Computed values

TaWN2 (100) (Imm2) (5.8 Å film) was studied in GGA-PBE, where its work function equals 4.49 eV.